First-principles data

Task: estimate the HSE06 result for orthorhombic Ba2PdH4 in Pnma, No. 62.
Answer: calculated VBM–CBM gap 2.4 eV

Task: estimate the r²SCAN result for SrAu5 in P6/mmm.
Answer: specific surface energy of the easiest face in its most favourable termination 0.73 J m⁻² and WF of the most easily formed facet in its most stable termination 4.16 eV

Q: What does r2SCAN+DMFT at 600 K with a fixed double counting give for TaCoIr in P63/mmc (double counting: fixed, kelvin: 600)?
A: The magnetic-ion share of the DMFT DOS at the gap edge where that share is smaller (0 if gapless or if a wide band sets the gap) is 0.00 %.

Task: estimate the r2SCAN+rVV10 result for a monoclinic SnIrSe(001) slab in P21/c, No. 14.
Answer: surface energy γ 1.3 J m⁻²